At the DFT-PBEsol level, SnGeSi2O8 (space group Cmm2, no. 35) shows a mean electron mass of 0.31 electron masses. At the SCAN level, h-BN (space group P63/mmc) (-3% biaxial strain in the (0001) plane) shows a mean electron mass of 0.53 electron masses.